First-principles data

HSE gives Pt on Si's site in β-Si3N4 [P63/m] (charge -1, spin 1/2, about C1 symmetry, nucleus: Pt with 4 N at 1.97 to 2.12 Å, part of the defect and with the most spin) (remark: transition-metal guests' couplings missed their lab check; much of the isotropic part may be the PAW potential's error; the orbital term is left out, and may be large) an isotropic ¹⁹⁵Pt hyperfine coupling a of -495 MHz.
PBEsol on HSE06 geometries predicts that the Pt-O pair (Pt_Si–O_i) in silicon (Si) (charge -1, spin 1/2, about Cs symmetry, nucleus: Pt with 4 Si at 2.29 to 2.34 Å, part of the defect and with the most spin) (remark: transition-metal guests' couplings missed their lab check; not a gapped ground state in this method; sensitive to the k-mesh; much of the isotropic part may be the PAW potential's error; rough, as it's sensitive to the k-mesh; the orbital term is left out, and may be large) has an isotropic ¹⁹⁵Pt hyperfine coupling a of -95 MHz.